Computed values

formula, symmetry, functional, result
Cs1 Te3 Y1 Zn1, "Cmcm, orthorhombic", r²SCAN+rVV10, average second-order on-site IFC of Cs atoms 26 N/m; average second-order on-site IFC of Y atoms 98 N/m; average second-order on-site IFC of Zn atoms 72 N/m; average second-order on-site IFC of Te atoms 86 N/m
Ba1 O4 Sr1 Ti1, "I4mm, tetragonal", r²SCAN, average second-order on-site IFC of Ba atoms 137 N/m; average second-order on-site IFC of Sr atoms 99 N/m; average second-order on-site IFC of Ti atoms 303 N/m; average second-order on-site IFC of O atoms 147 N/m
Cu2GaAlTe4, I-42m, r²SCAN+rVV10, average second-order on-site IFC of Cu atoms 75 N/m; average second-order on-site IFC of Ga atoms 122 N/m; average second-order on-site IFC of Al atoms 131 N/m; average second-order on-site IFC of Te atoms 135 N/m
Sr2Ta2O7, C2/m, r²SCAN, average second-order on-site IFC of Sr atoms 139 N/m; average second-order on-site IFC of Ta atoms 717 N/m; average second-order on-site IFC of O atoms 232 N/m
Ca3Si2O7, P21/c, r²SCAN, average second-order on-site IFC of Ca atoms 133 N/m; average second-order on-site IFC of Si atoms 761 N/m; average second-order on-site IFC of O atoms 288 N/m
TlYbS2, R-3m, r²SCAN, average second-order on-site IFC of Tl atoms 25 N/m; average second-order on-site IFC of Yb atoms 123 N/m; average second-order on-site IFC of S atoms 80 N/m
F6 Fe1 Na1 Rb2, "Fm-3m, cubic", r²SCAN+U, average second-order on-site IFC of Rb atoms 43 N/m; average second-order on-site IFC of Na atoms 66 N/m; average second-order on-site IFC of Fe atoms 344 N/m; average second-order on-site IFC of F atoms 94 N/m
α-LaS2, "P21/c, monoclinic", r²SCAN, average second-order on-site IFC of La atoms 119 N/m; average second-order on-site IFC of S atoms 106 N/m
As1 Cr1 S3, "Pnma, orthorhombic", r²SCAN+rVV10, average second-order on-site IFC of Cr atoms 196 N/m; average second-order on-site IFC of As atoms 139 N/m; average second-order on-site IFC of S atoms 142 N/m
FeTiF6, P-1, r²SCAN+U, average second-order on-site IFC of Fe atoms 183 N/m; average second-order on-site IFC of Ti atoms 486 N/m; average second-order on-site IFC of F atoms 128 N/m
Co4 Ga5 Mn1, "P4/mmm, tetragonal", r²SCAN, average second-order on-site IFC of Mn atoms 115 N/m; average second-order on-site IFC of Co atoms 140 N/m; average second-order on-site IFC of Ga atoms 153 N/m
Mg1 O6 Pt1 Sc2, "R-3, rhombohedral", r²SCAN, average second-order on-site IFC of Mg atoms 168 N/m; average second-order on-site IFC of Pt atoms 689 N/m; average second-order on-site IFC of Sc atoms 252 N/m; average second-order on-site IFC of O atoms 224 N/m
CH3O3PSn, P21/c, r²SCAN+rVV10, average second-order on-site IFC of Sn atoms 184 N/m; average second-order on-site IFC of H atoms 219 N/m; average second-order on-site IFC of C atoms 775 N/m; average second-order on-site IFC of P atoms 931 N/m; average second-order on-site IFC of O atoms 321 N/m
Ga2 Mn2 Se5, "P-3m1, trigonal", r²SCAN+rVV10, average second-order on-site IFC of Mn atoms 70 N/m; average second-order on-site IFC of Ga atoms 150 N/m; average second-order on-site IFC of Se atoms 113 N/m
Bi3 F1 Sr5, "I4/mcm, tetragonal", r²SCAN+rVV10, average second-order on-site IFC of Sr atoms 61 N/m; average second-order on-site IFC of Bi atoms 65 N/m; average second-order on-site IFC of F atoms 64 N/m
orthorhombic LaInO3, Pnma, r²SCAN, average second-order on-site IFC of La atoms 179 N/m; average second-order on-site IFC of In atoms 274 N/m; average second-order on-site IFC of O atoms 147 N/m
Cs1 Pr1 S2, "R-3m, rhombohedral", r²SCAN+rVV10, average second-order on-site IFC of Cs atoms 34 N/m; average second-order on-site IFC of Pr atoms 123 N/m; average second-order on-site IFC of S atoms 82 N/m
Cu2Ga2Se3S, C2, r²SCAN, average second-order on-site IFC of Cu atoms 65 N/m; average second-order on-site IFC of Ga atoms 155 N/m; average second-order on-site IFC of Se atoms 149 N/m; average second-order on-site IFC of S atoms 158 N/m
O12 S3 Sn2, "R-3, rhombohedral", r²SCAN+rVV10, average second-order on-site IFC of Sn atoms 272 N/m; average second-order on-site IFC of S atoms 1206 N/m; average second-order on-site IFC of O atoms 366 N/m
Ge1 Sb2 Se4, "R3m, rhombohedral", r²SCAN+rVV10, average second-order on-site IFC of Ge atoms 75 N/m; average second-order on-site IFC of Sb atoms 81 N/m; average second-order on-site IFC of Se atoms 71 N/m
B2 Co2 Tb1, "I4/mmm, tetragonal", r²SCAN, average second-order on-site IFC of Tb atoms 126 N/m; average second-order on-site IFC of Co atoms 299 N/m; average second-order on-site IFC of B atoms 188 N/m
Bi2TeSe2, R3m, r²SCAN+rVV10, average second-order on-site IFC of Bi atoms 82 N/m; average second-order on-site IFC of Te atoms 83 N/m; average second-order on-site IFC of Se atoms 65 N/m
MgZnGeO4, P4122, r²SCAN, average second-order on-site IFC of Mg atoms 192 N/m; average second-order on-site IFC of Zn atoms 156 N/m; average second-order on-site IFC of Ge atoms 522 N/m; average second-order on-site IFC of O atoms 239 N/m
As4 Hg1 Mg1 Si2, "I-4, tetragonal", r²SCAN, average second-order on-site IFC of Mg atoms 95 N/m; average second-order on-site IFC of Hg atoms 73 N/m; average second-order on-site IFC of Si atoms 202 N/m; average second-order on-site IFC of As atoms 165 N/m